Simulation summary

gas-phase protolysis Ru(CH3)Cp(CO)2 + HI → RuCpI(CO)2 + CH4; ωB97X-D3(BJ); d(Ru–I) of the new bond in the first product: 2.65 Å; Mayer's bond order for the new ruthenium-iodine bond in the first-listed product: 0.92; Hirshfeld stockholder charge on the first product's ruthenium atom: 0.29 e; length of the newly formed H–C bond in the second product: 1.10 Å; MBO of the newly formed H–C bond in product 2: 1.00